Simulation summary

crystal & system & functional & remark & result \\
\hline
bond-breaking step that turns adsorbed Al(CH$_3$)I$_2$ into adsorbed Al(CH$_3$)I plus iodine adatom on Al/Sc-terminated Al$_3$Sc(111) & - & harmonic transition-state theory on RPBE//rev-vdW-DF2 & - & log10 of the forward rate constant in s⁻¹ at 200 °C 12.1; log10 of the forward rate constant in s⁻¹ at 300 °C 12.2; log10 of the forward rate constant in s⁻¹ at 400 °C 12.2; base-10 logarithm of the per-site reverse rate constant in s⁻¹ at 300 °C and unit coverages 10.2; log10 of the reactive sticking probability at 300 °C 0.0 \\
Mg in place of Hf paired with a vacancy of O at the 180° domain wall on (010) in polar orthorhombic (Pca21) Hf0.5Zr0.5O2 & with the tetragonal pattern reversed and the polar layers in register, which is locally Pbca, cations ordered in planes that alternate along c, charge 0, defect at (0, 0, 0) and (0.25, -0.25, 0.25) of the non-polar parent's cell, 3-fold O site, one defect per 53 Å² of wall, wall moving with oxygen crossing the cation plane & PBEsol on r2SCAN+rVV10 geometries & not checked against measurements & domain-wall step barrier through the defect, easier direction 0.873 eV; energy barrier for the domain wall to step through the defect in the harder direction 0.962 eV; overall barrier to wall passage through the defect, lower-barrier direction 0.925 eV; E$_a$ for domain-wall motion past the defect (overall, hard direction) 0.962 eV; domain-wall motion barrier without the defect, for the same wall area 0.729 eV \\
amorphous InGaZnO4 (cooled at 270 K/ps) & O atom (bonded to 1 In and 2 Ga; 3.22 Å from the defect) at an O vacancy holding two H (charge 0; as two H on metals; the missing O was bonded to 3 Zn; nearest metals Zn at 1.6 Å, Zn at 2.1 Å, Zn at 2.3 Å, Zn at 3.1 Å and In at 3.7 Å) & r²SCAN & not checked against measurements; a learned potential made the glass; with the core hole its sign may differ & initial-state contribution to the O 1s binding energy shift from the average over O atoms in the defect-free film -0.36 eV; O 1s binding energy shift in the initial-state approximation, relative to the same atom without the defect -0.03 eV \\
β-Si3N4(0001) with 6.0 NH2 and 6.0 NH per nm² & N atom (in H6HfN3; bonded to 2 H and Hf; accepting an H bond from N; one of 3 alike) of the adsorbed product of the step N-Hf(NH2)2(NEtMe)* + NH3 → N-Hf(NH2)3* + HNEtMe (earlier: Hf(NEtMe)4 binds at N-H and loses NEtMe as HNEtMe, then NH3 replaces the grafted group's NEtMe with NH2, releasing HNEtMe (twice)), coverage 0.67 per nm² & r2SCAN ΔSCF on r2SCAN+rVV10 geometries & its lab check passed, but had no case like this; the product may have lower forms & N 1s core ionization energy (relative to the vacuum level of the surface with no adsorbate, calibrated using one experimental peak) 401.29 eV; N 1s relative binding energy (substrate line set to zero) 0.87 eV; initial-state part of BE(N 1s) − BE(substrate N 1s) 0.03 eV; core-hole screening contribution to the N 1s BE shift relative to the substrate signal 0.84 eV \\